First-principles data

1. amorphous In-Zn oxide (In:Zn = 2:1), O atom (neighbours In at 2.08 Å (which has 3 O), In at 2.12 Å (5 O), In at 2.29 Å (6 O); 2.53 Å from the defect) at an O vacancy (charge +1; the missing O was bonded to 4 In; nearest metals In at 1.7 Å, In at 2.4 Å, In at 2.5 Å, In at 2.8 Å and Zn at 3.6 Å): LAK on r²SCAN geometries (remark: not checked against measurements; a learned potential made the glass; it may ionize in a larger cell; this form is never the stable one in HSE06) Fermi contact coupling A_iso of ¹⁷O -31.2 MHz, ¹⁷O hyperfine tensor eigenvalue closest to zero -19.6 MHz, ¹⁷O HFC tensor principal value of intermediate magnitude -20.2 MHz, largest-magnitude principal component of the oxygen-17 hyperfine interaction -54.0 MHz
2. amorphous InGaO_x (In/Ga = 1/5), O atom (neighbours Ga at 1.81 Å (which has 3 O), Ga at 1.89 Å (4 O), In at 2.12 Å (6 O); 3.2 Å from the defect) at an O vacancy (charge +1; the missing O was bonded to 3 Ga; nearest metals Ga at 1.8 Å, Ga at 2.2 Å, Ga at 2.4 Å, Ga at 3.4 Å and Ga at 3.5 Å): r²SCAN (remark: not checked against measurements; a learned potential made the glass; this form is never the stable one in HSE06) Fermi contact coupling A_iso of ¹⁷O -47.9 MHz, ¹⁷O hyperfine tensor eigenvalue closest to zero -32.2 MHz, ¹⁷O HFC tensor principal value of intermediate magnitude -32.8 MHz, largest-magnitude principal component of the oxygen-17 hyperfine interaction -78.6 MHz
3. amorphous InGaZnO4 (a-InGaZnO4), O atom (neighbours Zn at 1.93 Å (which has 4 O), Zn at 1.99 Å (4 O), Zn at 2.17 Å (4 O), In at 2.21 Å (4 O); 2.41 Å from the defect) at an O vacancy holding two H (charge +1; as two H on metals; the missing O was bonded to 2 In, 1 Ga and 1 Zn; nearest metals In at 2.1 Å, Zn at 2.2 Å, Ga at 2.3 Å, In at 2.7 Å and Zn at 3.1 Å): r²SCAN (remark: a learned potential made the glass; the structure isn't a minimum in HSE06; this form is never the stable one in HSE06) Fermi contact coupling A_iso of ¹⁷O -46.8 MHz, ¹⁷O hyperfine tensor eigenvalue closest to zero -22.6 MHz, ¹⁷O HFC tensor principal value of intermediate magnitude -22.8 MHz, largest-magnitude principal component of the oxygen-17 hyperfine interaction -94.9 MHz
4. amorphous Ga2O3 (a-Ga2O3), O atom (neighbours Ga at 1.86 Å (which has 4 O), Ga at 1.92 Å (4 O), Ga at 1.99 Å (5 O); 2.9 Å from the defect) at an O vacancy (charge +1; the missing O was bonded to 3 Ga; nearest metals Ga at 1.7 Å, Ga at 2.0 Å, Ga at 2.3 Å, Ga at 3.3 Å and Ga at 3.3 Å): HSE06 on r²SCAN geometries (remark: not checked against measurements; a learned potential made the glass; this form is never the stable one in HSE06) Fermi contact coupling A_iso of ¹⁷O -64.7 MHz, ¹⁷O hyperfine tensor eigenvalue closest to zero -55.1 MHz, ¹⁷O HFC tensor principal value of intermediate magnitude -55.5 MHz, largest-magnitude principal component of the oxygen-17 hyperfine interaction -83.6 MHz
5. amorphous Ga-Zn oxide (Ga:Zn = 1:5), O atom (neighbours Ga at 1.82 Å (which has 4 O), Zn at 1.95 Å (3 O), Zn at 1.99 Å (4 O); 2.47 Å from the defect) at an O vacancy (charge +1; the missing O was bonded to 1 Ga and 3 Zn; nearest metals Zn at 1.4 Å, Zn at 2.1 Å, Zn at 2.2 Å, Ga at 2.3 Å and Zn at 3.4 Å): HSE06 on r²SCAN geometries (remark: not checked against measurements; a learned potential made the glass; this form is never the stable one in HSE06) Fermi contact coupling A_iso of ¹⁷O -29.2 MHz, ¹⁷O hyperfine tensor eigenvalue closest to zero -21.5 MHz, ¹⁷O HFC tensor principal value of intermediate magnitude -21.9 MHz, largest-magnitude principal component of the oxygen-17 hyperfine interaction -44.1 MHz
6. amorphous Ga-Zn oxide (Ga:Zn = 1:2), O atom (neighbours Ga at 1.85 Å (which has 4 O), Zn at 1.98 Å (4 O), Zn at 2.05 Å (3 O), Zn at 2.13 Å (3 O); 3.21 Å from the defect) at an O vacancy (charge +1; the missing O was bonded to 1 Ga and 3 Zn; nearest metals Zn at 2.0 Å, Zn at 2.1 Å, Zn at 2.3 Å, Zn at 3.0 Å and Ga at 3.0 Å): r²SCAN (remark: not checked against measurements; a learned potential made the glass; this form is never the stable one in HSE06) Fermi contact coupling A_iso of ¹⁷O -44.1 MHz, ¹⁷O hyperfine tensor eigenvalue closest to zero -32.3 MHz, ¹⁷O HFC tensor principal value of intermediate magnitude -32.4 MHz, largest-magnitude principal component of the oxygen-17 hyperfine interaction -67.6 MHz
7. amorphous In-Ga-Zn oxide (In:Ga:Zn = 1:1:4), O atom (neighbours Zn at 1.88 Å (which has 4 O), In at 2.06 Å (3 O), In at 2.14 Å (5 O); 2.91 Å from the defect) at an O vacancy holding one H (charge 0; as H on metal; the missing O was bonded to 2 In and 2 Zn; nearest metals In at 1.9 Å, In at 2.2 Å, Zn at 2.3 Å, Zn at 2.5 Å and In at 3.5 Å): HSE06 on r²SCAN geometries (remark: not checked against measurements; a learned potential made the glass; it may ionize in a larger cell; this form is never the stable one in HSE06) Fermi contact coupling A_iso of ¹⁷O -63.2 MHz, ¹⁷O hyperfine tensor eigenvalue closest to zero -50.7 MHz, ¹⁷O HFC tensor principal value of intermediate magnitude -51.1 MHz, largest-magnitude principal component of the oxygen-17 hyperfine interaction -87.7 MHz
8. amorphous indium gallium zinc oxide with an atomic ratio of In:Ga:Zn = 2:1:3, O atom (neighbours Zn at 1.92 Å (which has 4 O), In at 2.03 Å (4 O), In at 2.09 Å (6 O); 3.18 Å from the defect) at an O vacancy (charge +1; the missing O was bonded to 1 In and 2 Zn; nearest metals Zn at 1.6 Å, In at 2.0 Å, Zn at 2.5 Å, Zn at 3.3 Å and Zn at 3.4 Å): LAK on r²SCAN geometries (remark: not checked against measurements; a learned potential made the glass; the structure isn't a minimum in HSE06; it may ionize in a larger cell; this form is never the stable one in HSE06) Fermi contact coupling A_iso of ¹⁷O -54.1 MHz, ¹⁷O hyperfine tensor eigenvalue closest to zero -40.9 MHz, ¹⁷O HFC tensor principal value of intermediate magnitude -41.0 MHz, largest-magnitude principal component of the oxygen-17 hyperfine interaction -80.4 MHz
9. amorphous GaZnO_x (Ga/Zn = 5/1), O atom (neighbours Ga at 1.81 Å (which has 4 O), Ga at 1.82 Å (4 O); 2.23 Å from the defect) at an O vacancy (charge +1; the missing O was bonded to 3 Ga; nearest metals Ga at 1.8 Å, Ga at 1.9 Å, Ga at 2.9 Å, Zn at 3.7 Å and Ga at 3.7 Å): LAK on r²SCAN geometries (remark: not checked against measurements; a learned potential made the glass; this form is never the stable one in HSE06) Fermi contact coupling A_iso of ¹⁷O -128 MHz, ¹⁷O hyperfine tensor eigenvalue closest to zero -119 MHz, ¹⁷O HFC tensor principal value of intermediate magnitude -121 MHz, largest-magnitude principal component of the oxygen-17 hyperfine interaction -145 MHz
10. amorphous GaZnO_x (Ga/Zn = 1/1), O atom (neighbours Ga at 1.90 Å (which has 3 O), Zn at 1.93 Å (3 O), Zn at 2.03 Å (4 O), Zn at 2.22 Å (6 O); 2.54 Å from the defect) at an O vacancy (charge +1; the missing O was bonded to 2 Ga and 2 Zn; nearest metals Ga at 1.8 Å, Ga at 1.8 Å, Zn at 2.3 Å, Zn at 2.4 Å and Zn at 3.5 Å): LAK on r²SCAN geometries (remark: not checked against measurements; a learned potential made the glass; this form is never the stable one in HSE06) Fermi contact coupling A_iso of ¹⁷O -80.0 MHz, ¹⁷O hyperfine tensor eigenvalue closest to zero -64.0 MHz, ¹⁷O HFC tensor principal value of intermediate magnitude -64.0 MHz, largest-magnitude principal component of the oxygen-17 hyperfine interaction -111 MHz
11. amorphous indium gallium zinc oxide with an atomic ratio of In:Ga:Zn = 5:1:3, O atom (neighbours Ga at 1.86 Å (which has 4 O), In at 2.09 Å (4 O), In at 2.37 Å (6 O), In at 2.43 Å (6 O); 3.34 Å from the defect) at an O vacancy (charge +1; the missing O was bonded to 4 In; nearest metals In at 2.0 Å, In at 2.4 Å, In at 2.6 Å, In at 2.6 Å and Zn at 3.3 Å): LAK on r²SCAN geometries (remark: not checked against measurements; a learned potential made the glass; it may ionize in a larger cell) Fermi contact coupling A_iso of ¹⁷O -61.3 MHz, ¹⁷O hyperfine tensor eigenvalue closest to zero -49.7 MHz, ¹⁷O HFC tensor principal value of intermediate magnitude -49.9 MHz, largest-magnitude principal component of the oxygen-17 hyperfine interaction -84.3 MHz
12. amorphous indium gallium zinc oxide with an atomic ratio of In:Ga:Zn = 3:1:1, O atom (neighbours Ga at 1.92 Å (which has 3 O), Zn at 1.95 Å (4 O), In at 2.06 Å (4 O), In at 2.31 Å (5 O); 2.47 Å from the defect) at an O vacancy (charge +1; the missing O was bonded to 2 In, 1 Ga and 1 Zn; nearest metals Ga at 1.6 Å, In at 2.2 Å, In at 2.3 Å, Zn at 2.6 Å and Ga at 3.2 Å): LAK on r²SCAN geometries (remark: not checked against measurements; a learned potential made the glass; the structure isn't a minimum in HSE06; it may ionize in a larger cell; this form is never the stable one in HSE06) Fermi contact coupling A_iso of ¹⁷O -80.0 MHz, ¹⁷O hyperfine tensor eigenvalue closest to zero -68.0 MHz, ¹⁷O HFC tensor principal value of intermediate magnitude -68.0 MHz, largest-magnitude principal component of the oxygen-17 hyperfine interaction -104 MHz
13. amorphous indium gallium zinc oxide with an atomic ratio of In:Ga:Zn = 1:1:2, O atom (neighbours Ga at 1.85 Å (which has 3 O), Zn at 2.02 Å (4 O), In at 2.14 Å (5 O); 2.65 Å from the defect) at an O vacancy (charge +1; the missing O was bonded to 2 Ga and 1 Zn; nearest metals Ga at 1.7 Å, Ga at 2.2 Å, Ga at 3.1 Å, Zn at 3.3 Å and Zn at 3.4 Å): LAK on r²SCAN geometries (remark: not checked against measurements; a learned potential made the glass; this form is never the stable one in HSE06) Fermi contact coupling A_iso of ¹⁷O -49.3 MHz, ¹⁷O hyperfine tensor eigenvalue closest to zero -41.9 MHz, ¹⁷O HFC tensor principal value of intermediate magnitude -42.2 MHz, largest-magnitude principal component of the oxygen-17 hyperfine interaction -63.7 MHz
14. amorphous indium gallium zinc oxide with an atomic ratio of In:Ga:Zn = 4:2:3, O atom (neighbours Zn at 1.99 Å (which has 4 O), Zn at 2.00 Å (4 O), In at 2.10 Å (4 O), In at 2.21 Å (4 O); 2.78 Å from the defect) at an O vacancy (charge +1; the missing O was bonded to 2 In and 1 Zn; nearest metals In at 2.0 Å, Zn at 2.1 Å, In at 2.2 Å, Ga at 3.5 Å and In at 3.5 Å): LAK on r²SCAN geometries (remark: not checked against measurements; a learned potential made the glass; it may ionize in a larger cell; this form is never the stable one in HSE06) Fermi contact coupling A_iso of ¹⁷O -145 MHz, ¹⁷O hyperfine tensor eigenvalue closest to zero -129 MHz, ¹⁷O HFC tensor principal value of intermediate magnitude -129 MHz, largest-magnitude principal component of the oxygen-17 hyperfine interaction -176 MHz
15. amorphous indium gallium zinc oxide with an atomic ratio of In:Ga:Zn = 3:1:2, O atom (neighbours Zn at 2.00 Å (which has 4 O), In at 2.13 Å (5 O), In at 2.14 Å (6 O); H at 2.27 Å; 2.27 Å from the defect) at interstitial H (charge 0; as H on metal; nearest metals Zn at 1.9 Å, In at 2.1 Å, In at 2.4 Å, Zn at 2.8 Å and In at 3.3 Å): LAK on r²SCAN geometries (remark: a learned potential made the glass; the structure isn't a minimum in HSE06; this form is never the stable one in HSE06) Fermi contact coupling A_iso of ¹⁷O -44.0 MHz, ¹⁷O hyperfine tensor eigenvalue closest to zero -16.0 MHz, ¹⁷O HFC tensor principal value of intermediate magnitude -16.0 MHz, largest-magnitude principal component of the oxygen-17 hyperfine interaction -101 MHz
16. amorphous indium gallium zinc oxide with an atomic ratio of In:Ga:Zn = 1:3:6, O atom (neighbours Ga at 1.85 Å (which has 4 O), Zn at 1.93 Å (4 O), Zn at 1.98 Å (4 O); H at 2.18 Å; 2.18 Å from the defect) at interstitial H (charge 0; as H on metal; nearest metals Zn at 1.8 Å, Zn at 1.8 Å, Ga at 2.9 Å, Ga at 2.9 Å and Zn at 3.2 Å): LAK on r²SCAN geometries (remark: a learned potential made the glass; the structure isn't a minimum in HSE06; this form is never the stable one in HSE06) Fermi contact coupling A_iso of ¹⁷O -60.0 MHz, ¹⁷O hyperfine tensor eigenvalue closest to zero -25.0 MHz, ¹⁷O HFC tensor principal value of intermediate magnitude -25.0 MHz, largest-magnitude principal component of the oxygen-17 hyperfine interaction -131 MHz